Calculated properties

Calculations on the reaction Ru(EtCp)2 → C14H17Ru* + H* (by C-H scission; Ru(EtCp)2 = bis(ethylcyclopentadienyl)ruthenium) at a full inhibitor layer of hexafluoroacetylacetone (enol) (bound by Hhfac → C5HO2F6* + ½ H2; 2.7 per nm²) on bare Cu(111) (1.48 nm² cell, gas at 10 Pa) with transition-state theory on r2SCAN+rVV10 (remark: not checked against measurements; assumes that the H is carried off; the inhibitors move aside, over an unknown barrier; with estimated vibrations) yield a log10 of the net rate per site in s⁻¹, ignoring competing reactions (150 °C) of -8.7, a log10 of the net rate per site in s⁻¹, ignoring competing reactions (250 °C) of -7.2 and a log10 of the net rate per site in s⁻¹, ignoring competing reactions (350 °C) of -6.1.
With HSE06 on r2SCAN geometries, we obtain for a Ga atom (bonded to 4 O; 3.29 Å from the defect) at an O vacancy holding one H (charge -1; as H on metal; the missing O was bonded to 2 In, 1 Ga and 1 Zn; nearest metals In at 1.6 Å, In at 2.0 Å, Zn at 2.2 Å, Ga at 3.3 Å and Ga at 3.4 Å) in amorphous InGaZnO4 (remark: such values missed their lab check; a learned potential made the glass; metals trap two of the electrons, and in HSE06 such forms are almost never as stable as charge +1) a quadrupole coupling C_Q of ⁷¹Ga of -12.1 MHz.
With optB88-vdW//rev-vdW-DF2, we obtain for the reaction W(s) + WCl6(g) → 2 WCl3(s) (remark: this method missed its lab check, putting depositions too far uphill) an electronic reaction energy of -1.47 eV, a reaction free energy with each gas at 1 bar (200 °C) of -0.51 eV, a reaction free energy with each gas at 1 bar (300 °C) of -0.32 eV and a reaction free energy with each gas at 1 bar (400 °C) of -0.14 eV.
Calculations on gaseous Ir(PF3)4 (name: tetrakis(trifluorophosphine)iridium) with binary-encounter-Bethe (BEB) theory on Hartree-Fock orbitals with an ωB97M-V threshold (remark: not checked against measurements; Hartree-Fock's electronic state may differ from DFT's) yield a total electron-impact ionization cross section at 10 eV of 0.187 Å², a total electron-impact ionization cross section at 12 eV of 0.579 Å², a total electron-impact ionization cross section at 15 eV of 1.59 Å², a total electron-impact ionization cross section at 20 eV of 3.70 Å², a total electron-impact ionization cross section at 30 eV of 10.6 Å² and a total electron-impact ionization cross section at 50 eV of 18.7 Å².
Calculations on germanium [Fd-3m] (strained along the (100) plane normal, no lateral cell relaxation) with GGA-PBEsol (remark: not checked against measurements) yield an ideal strength in uniaxial strain (first peak of the true stress) of 16.5 GPa and an engineering tensile strain at the peak stress of 30 %.
With HSE06 hybrid DFT, we obtain for O(N) in β-trisilicon tetranitride (minimum-energy configuration at every charge state) (remark: not checked against measurements) a lowest principal value of the elastic dipole (positive if it expands the crystal) (charge +1, Fermi level at the valence band top) of -1.9 eV, a middle principal value of the elastic dipole (positive if it expands the crystal) (charge +1, Fermi level at the valence band top) of -1.9 eV and a highest principal value of the elastic dipole (positive if it expands the crystal) (charge +1, Fermi level at the valence band top) of -1.8 eV.
With rev-vdW-DF2, we obtain for HCl adsorbed on Ru(0001) precovered with 7.9 Cl per nm² (1.02 nm² cell) (remark: this method missed its lab check on clean surfaces) an adsorption energy (negative if bound) of -0.16 eV.
With rev-vdW-DF2, we obtain for a CH2CHC surface species on tetragonal MoSi2(110) with Mo and Si in the outermost layer (remark: this method missed its lab check) a formation energy (against CH4(g) and H2(g)) of 2.39 eV.